Computed values

OFR2 run on YGaAl6N8 (P-42m, tetragonal), neutral Al-site vacancy (site 2 of 3), 32-atom cell finished: total spin magnetic moment of the cell = 3 μ_B, maximum local spin moment = 0.465 μ_B
DFT-PBEsol run on Mg4CdZn3O8 (P1), neutral Zn vacancy (site 2 of 3), 32-atom cell finished: total spin magnetic moment of the cell = 2 μ_B, maximum local spin moment = 0.327 μ_B
DFT-PBEsol run on Rb2PdCl3I (Amm2, orthorhombic), neutral Cl-site vacancy (site 1 of 2), 28-atom cell finished: total spin magnetic moment of the cell = 1 μ_B, maximum local spin moment = 0.475 μ_B
DFT-PBEsol run on delafossite AgInO2 (R-3m), Pd substituting for In, 1 in 7 (remark: doubtful) finished: total spin magnetic moment of the cell = 0.484 μ_B, maximum local spin moment = 0.264 μ_B
r²SCAN+D3(BJ) run on VMoO5 (P4/n, tetragonal), F incorporated on the O sublattice (1-fold site), 10% F finished: total spin magnetic moment of the cell = 3 μ_B, maximum local spin moment = 1.590 μ_B
r²SCAN+rVV10 run on MgCoF5 (C2/c, monoclinic), Au incorporated on the Mg sublattice, 1 in 8 (remark: not the ground state) finished: total spin magnetic moment of the cell = 31 μ_B, maximum local spin moment = 3.194 μ_B
DFT-PBEsol run on fergusonite LuNbO4 (C2/c), Ge substituting for Nb, 1 in 4 finished: total spin magnetic moment of the cell = 0.995 μ_B, maximum local spin moment = 0.150 μ_B
DFT-PBEsol run on Cs4HBr3 (Cmmm, orthorhombic), Te incorporated on the Br sublattice (site 1 of 2), 16.7% Te finished: total spin magnetic moment of the cell = 1 μ_B, maximum local spin moment = 0.549 μ_B
DFT-PBEsol run on Cu2ZnSnSe4 (I-42m, tetragonal), W incorporated on the Sn sublattice, 1 in 4 (remark: doubtful: the moment doesn't fit the electron count, so bands are partly filled on this k-mesh) finished: total spin magnetic moment of the cell = 1.259 μ_B, maximum local spin moment = 0.751 μ_B
DFT-r2SCAN run on CrAu8 (I4/mmm, tetragonal), Pt incorporated on the Au sublattice (next to 10 Au and 2 Cr), 1 in 24 (remark: doubtful) finished: total spin magnetic moment of the cell = 13.59 μ_B
DD-RSH-CAM run on CaYCuSTe2 (Cmcm, orthorhombic), Bi incorporated on the Te sublattice, 1 in 12 (remark: doubtful) finished: total spin magnetic moment of the cell = 1 μ_B
r²SCAN+D3(BJ) run on In7NP6 (Imm2, orthorhombic), neutral In-site vacancy (site 4 of 4), 28-atom cell (remark: doubtful: the moment doesn't fit the electron count, so bands are partly filled on this k-mesh) finished: total spin magnetic moment of the cell = 1.111 μ_B, maximum local spin moment = 0.516 μ_B
optB88-vdW run on InGa2TeSe2 (P3m1, trigonal), neutral Ga-site vacancy (next to 1 In and 3 Se), 48-atom cell (remark: doubtful: the moment doesn't fit the electron count, so bands are partly filled on this k-mesh) finished: total spin magnetic moment of the cell = 0.799 μ_B, maximum local spin moment = 0.055 μ_B
DFT-r2SCAN run on CsCrI3 (Pbcn, orthorhombic), Se incorporated on the I sublattice (site 1 of 2), 1 in 24 finished: total spin magnetic moment of the cell = 31 μ_B, maximum local spin moment = 3.807 μ_B
AK13 run on IrS2O8 (C2/m, monoclinic), F incorporated on the O sublattice (site 1 of 3), 1 in 24 finished: total spin magnetic moment of the cell = 2 μ_B, maximum local spin moment = 0.559 μ_B
PBEsol+D3 run on Cd2Zn2SSe3 (P3m1, trigonal), Bi incorporated on the Se sublattice (next to 4 Zn), 1 in 12 (remark: doubtful: the moment doesn't fit the electron count, so bands are partly filled on this k-mesh) finished: total spin magnetic moment of the cell = 0.556 μ_B, maximum local spin moment = 0.114 μ_B
DFT-r2SCAN run on beta-MgMoO4 (C2/m, monoclinic), Pb incorporated on the Mo sublattice (site 1 of 2), 1 in 4 finished: total spin magnetic moment of the cell = 2 μ_B, maximum local spin moment = 0.742 μ_B, median optical excitation energy = 7.354 eV
DFT-PBEsol run on orthorhombic SiS2 (Ibam, orthorhombic), Li incorporated on the Si sublattice, 1 in 12 finished: total spin magnetic moment of the cell = 1 μ_B, maximum local spin moment = 0.503 μ_B
DFT-PBEsol run on Fr2TlTaO4 (Imm2), neutral Ta vacancy, 32-atom cell finished: total spin magnetic moment of the cell = 5 μ_B, maximum local spin moment = 1.397 μ_B
r²SCAN+rVV10 run on In3GaP2As2 (P-4m2, tetragonal), Pb incorporated on the In sublattice (site 3 of 3), 1 in 12 (remark: doubtful) finished: total spin magnetic moment of the cell = 0.250 μ_B, maximum local spin moment = 0.036 μ_B
HISS run on PbGe2Br6, neutral Br-site vacancy (next to 2 Ge and 1 Pb) in a sheet, 27-atom cell (remark: doubtful) finished: total spin magnetic moment of the cell = 1 μ_B
AM05 run on CaInAlF6 (P312, trigonal), neutral H interstitial, 27-atom cell finished: total spin magnetic moment of the cell = 1 μ_B, maximum local spin moment = 0.579 μ_B
DFT-r2SCAN run on InAl2P3 (P3m1, trigonal), Ge incorporated on the Al sublattice (site 4 of 4), 1 in 16 (remark: doubtful: the moment doesn't fit the electron count, so bands are partly filled on this k-mesh) finished: total spin magnetic moment of the cell = 0.556 μ_B, maximum local spin moment = 0.088 μ_B
mBJ run on ordered Sn0.5Si2.5N4 (Pm, monoclinic), In incorporated on the Si sublattice (site 5 of 5), 1 in 10 finished: total spin magnetic moment of the cell = 1 μ_B, maximum local spin moment = 0.564 μ_B
DFT-PBEsol run on CsYSnCl6 (P312), Se substituting for Cl, 5.56% Se finished: total spin magnetic moment of the cell = 1 μ_B, maximum local spin moment = 0.233 μ_B
DFT-PBEsol run on Sb4Se3Te3, Pb substituting for Sb (site 2 of 4) in a sheet, 1 in 8 (remark: doubtful: the moment doesn't fit the electron count, so bands are partly filled on this k-mesh) finished: total spin magnetic moment of the cell = 0.773 μ_B, maximum local spin moment = 0.062 μ_B
r²SCAN+D3(BJ) run on TiSn3S2Se6 (P3m1), neutral Ti-on-Sn antisite (site 2 of 3), 36-atom cell finished: total spin magnetic moment of the cell = 0.061 μ_B, maximum local spin moment = 0.042 μ_B
DFT-PBEsol run on CsRb3Cu2As2 (Pm, monoclinic), neutral Rb-site vacancy (next to 4 As, 2 Cs, 4 Cu and 5 Rb), 32-atom cell (remark: doubtful: the moment doesn't fit the electron count, so bands are partly filled on this k-mesh) finished: total spin magnetic moment of the cell = 0.884 μ_B, maximum local spin moment = 0.048 μ_B
AM05 run on Cd3Ga2GeO8 (Cm), neutral Cd vacancy (site 3 of 3), 28-atom cell finished: total spin magnetic moment of the cell = 2 μ_B, maximum local spin moment = 0.459 μ_B
r²SCAN+rVV10 run on ZnO (F-43m, cubic), Ag incorporated on the Zn sublattice, 1 in 16 finished: total spin magnetic moment of the cell = 1 μ_B, maximum local spin moment = 0.238 μ_B
N12 run on HfSnPtS6, Sb substituting for Pt in a sheet, 1 in 4 (remark: doubtful) finished: total spin magnetic moment of the cell = 0.500 μ_B, maximum local spin moment = 0.065 μ_B
DFT-r2SCAN run on MgCd3Se2Te2 (Cmm2, orthorhombic), Sb incorporated on the Cd sublattice (site 1 of 2), 1 in 12 finished: total spin magnetic moment of the cell = 1 μ_B, maximum local spin moment = 0.336 μ_B